Calculated properties

rev-vdW-DF2//r²SCAN+rVV10 gives the etch step (*Ge)2(*GeF)SiF → the surface without it + SiF2(g) (SiF2 leaving, with its neighbour's F; Ge in place of three of the site's Si neighbours) on Si(100)-(2×1):F with one F on each dimer atom (1.18 nm² cell) (remark: r2SCAN+rVV10 missed its lab check on barriers; for the first to leave a perfect terrace; the products lie above the transition state; the saddle covers only part of the step) an activation barrier of 2.09 eV and a max_(i<j) (Ej − Ei) along the reaction path, including desorption of 2.30 eV.